formula & space group & system & experiment & theory & remark & result \\
\hline
YInGeS4 & P21 & Zr substituting for Y, 1 in 4 & - & rMS-RPBEl & - & calculated largest spacing between adjacent energy levels near the Fermi level 1.339 eV; calculated energy of the lowest unoccupied state relative to the highest occupied state 0.294 eV \\
MgZn5Te6 & P3m1 & Au substituting for Zn (site 2 of 5), 1 in 15 & - & HSE06 hybrid DFT & doubtful & calculated largest spacing between adjacent energy levels near the Fermi level 1.901 eV; total spin magnetic moment of the cell 0.000 Bohr magnetons; largest local magnetic moment (spin contribution) 0.000 Bohr magnetons \\
InK$_3$P$_2$ & Ibam & - & - & r2SCAN+D3(BJ)-ATM & - & calculated largest spacing between adjacent energy levels near the Fermi level 1.311 eV; calculated energy of the lowest unoccupied state relative to the highest occupied state 1.311 eV \\
MgO$_4$SnZn$_2$ & Cm & - & - & DFT (PBEsol) & - & calculated largest spacing between adjacent energy levels near the Fermi level 1.297 eV; calculated energy of the lowest unoccupied state relative to the highest occupied state 1.297 eV \\
Br$_3$NbTe & P2/c & neutral missing niobium atom (V$_{\mathrm{Nb}}$), periodic cell with 40 atoms & - & HISS & - & calculated largest spacing between adjacent energy levels near the Fermi level 1.255 eV; calculated energy of the lowest unoccupied state relative to the highest occupied state 1.255 eV; total spin magnetic moment of the cell 1 Bohr magnetons; largest local magnetic moment (spin contribution) 0.490 Bohr magnetons \\
tetragonal O$_3$W & P4/ncc & substitutional cobalt impurity at the tungsten site (Co$_{\mathrm{W}}$), 1-in-8 replacement & undoped O3W (P21/c): band gap 2.8 eV (approximate) & r2SCAN+rVV10 & - & calculated largest spacing between adjacent energy levels near the Fermi level 0.403 eV; calculated energy of the lowest unoccupied state relative to the highest occupied state 0.403 eV \\
Cd$_3$In$_2$O$_6$ & R3m & - & - & HSE06 hybrid DFT & - & calculated largest spacing between adjacent energy levels near the Fermi level 1.411 eV; calculated energy of the lowest unoccupied state relative to the highest occupied state 1.411 eV \\
chalcopyrite CuGaS$_2$ & - & substitutional sodium impurity at the copper site (Na$_{\mathrm{Cu}}$), 1-in-10 replacement & undoped CuGaS2 (chalcopyrite, I-42d): band gap 2.43 eV (300 K) & RS-DDH & - & calculated largest spacing between adjacent energy levels near the Fermi level 2.103 eV; calculated energy of the lowest unoccupied state relative to the highest occupied state 2.103 eV \\
O$_2$Sc & C2/m & substitutional arsenic impurity at the oxygen site (As$_{\mathrm{O}}$) (next to 4 Sc), 1-in-16 replacement & - & GW (G0W0@r2SCAN) & - & calculated largest spacing between adjacent energy levels near the Fermi level 2.071 eV; calculated energy of the lowest unoccupied state relative to the highest occupied state 2.071 eV \\
Ag2SiS3 & P21/c & Pt substituting for Ag (4-fold site), 1 in 8 & - & HSE06 hybrid DFT & doubtful: a hybrid seldom loses a moment, so this one has probably kept a false state from its start & calculated largest spacing between adjacent energy levels near the Fermi level 1.666 eV; calculated energy of the lowest unoccupied state relative to the highest occupied state 0.000 eV; total spin magnetic moment of the cell 0.000 Bohr magnetons; largest local magnetic moment (spin contribution) 0.000 Bohr magnetons \\
Ga$_3$InSTe$_3$ & P3m1 & - & - & HSE06+D3(BJ) & - & calculated largest spacing between adjacent energy levels near the Fermi level 1.255 eV; calculated energy of the lowest unoccupied state relative to the highest occupied state 1.255 eV \\
AlGa$_2$InP$_4$ & I$\bar{4}$ & neutral antisite indium on the gallium sublattice (In$_{\mathrm{Ga}}$) (site 1 of 2), periodic cell with 40 atoms & - & GAM & - & calculated largest spacing between adjacent energy levels near the Fermi level 2.113 eV; calculated energy of the lowest unoccupied state relative to the highest occupied state 2.113 eV \\
IOSc & - & substitutional bromine impurity at the iodine site (Br$_{\mathrm{I}}$) (2-fold site) in a sheet, doped with 25% bromine & - & vdW-DF-cx & - & calculated largest spacing between adjacent energy levels near the Fermi level 1.929 eV; calculated energy of the lowest unoccupied state relative to the highest occupied state 1.929 eV \\
F$_8$Ge$_2$Sn & C2/m & substitutional sulfur impurity at the fluorine site (S$_{\mathrm{F}}$) (site 3 of 3), 1-in-24 replacement & - & rVV10 & doubtful: the cell isn't fully relaxed & calculated largest spacing between adjacent energy levels near the Fermi level 0.838 eV; calculated energy of the lowest unoccupied state relative to the highest occupied state 0.041 eV \\
anticotunnite Li$_2$O & - & substitutional palladium impurity at the lithium site (Pd$_{\mathrm{Li}}$) (3-fold site), doped with 12.5% palladium & undoped Li2O (Fm-3m): band gap 8.0 eV (single crystal) & HSE06 hybrid DFT & - & calculated largest spacing between adjacent energy levels near the Fermi level 1.890 eV; calculated energy of the lowest unoccupied state relative to the highest occupied state 1.890 eV; total spin magnetic moment of the cell 1 Bohr magnetons; largest local magnetic moment (spin contribution) 0.691 Bohr magnetons \\
AgAlS$_2$ & P3m1 & substitutional sodium impurity at the silver site (Na$_{\mathrm{Ag}}$), doped with 11.1% sodium & undoped AgAlS2 (chalcopyrite, I-42d): band gap 3.13 eV & evGW@r2SCAN & - & calculated largest spacing between adjacent energy levels near the Fermi level 3.146 eV; calculated energy of the lowest unoccupied state relative to the highest occupied state 3.146 eV \\